Q: What does MACE-MPA-0 (machine-learned potential) give for a neutral Al-on-Ta antisite in TaAl7 (Fm-3m) (64-atom cell, Al-rich)?
A: The formation enthalpy is 0.03 eV.

Q: What does PET-OMat-S (machine-learned potential) give for a neutral missing Hf atom (v_{Hf}) (next to 5 Co, 7 Cr and 4 Hf) in HfCrCo (No. 38) (supercell size: 36 atoms, reference: pure elements)?
A: The formation enthalpy is 3.42 eV.

Task: estimate the TM result for a neutral Ta-on-Ru antisite defect (Ta_{Ru}) in Ta3Ru (No. 225) (Ru-rich limit, 32-atom supercell) (remark: doubtful: it includes the strain energy of another functional's geometry).
Answer: formation enthalpy 0.71 eV

Task: estimate the PBEsol result for a neutral Hf-on-As antisite defect (Hf_{As}) (next to 2 Hf, 4 Pd and 2 Ti) in Hf2TiPd4As4 (No. 1) (supercell size: 33 atoms, reference: pure elements).
Answer: formation enthalpy 0.83 eV

Task: estimate the PBEsol result for a neutral Y interstitial (Y_{i}) in Y4Ag (No. 87) (Ag-rich limit, 25-atom supercell).
Answer: formation enthalpy 2.52 eV

Task: estimate the r2SCAN+D3(BJ)-ATM result for a neutral Cu interstitial in Sr5Cu2O8 (I4/mmm) (45-atom cell, from the pure elements) (remark: doubtful: it includes the strain energy of another functional's geometry).
Answer: formation enthalpy 0.92 eV

Q: What does SCAN+rVV10 give for a neutral Au vacancy in Fr4AuBr3 (Cmmm) (32-atom cell, from the pure elements) (remark: doubtful: it includes the strain energy of another functional's geometry)?
A: The formation enthalpy is 0.66 eV.

Task: estimate the PBEsol result for a neutral missing Sc atom (v_{Sc}) in YSc2InN4 (No. 47) (supercell size: 32 atoms, reference: pure elements) (remark: doubtful).
Answer: formation enthalpy 8.75 eV

Task: estimate the PET-OMat-S (machine-learned potential) result for a neutral missing S atom (v_{S}) (site 2 of 4) in InGa7Se4S4 (No. 6) (supercell size: 32 atoms, reference: pure elements) (remark: doubtful: it includes the strain energy of another functional's geometry).
Answer: formation enthalpy 2.62 eV

Task: estimate the rev-vdW-DF2 result for a neutral B interstitial (B_{i}) in La2RuSi (No. 160) (supercell size: 28 atoms, reference: pure elements) (remark: doubtful: it includes the strain energy of another functional's geometry).
Answer: formation enthalpy 0.91 eV

Q: What does PBEsol give for a neutral missing Ni atom (v_{Ni}) in ZrTi2NiSi4 (No. 6) (supercell size: 32 atoms, reference: pure elements)?
A: The formation enthalpy is 1.35 eV.

Q: What does PBEsol give for a neutral missing Pt atom (v_{Pt}) in platinum dibismuthide (No. 164) (Bi-rich limit, 27-atom supercell)?
A: The formation enthalpy is 0.52 eV.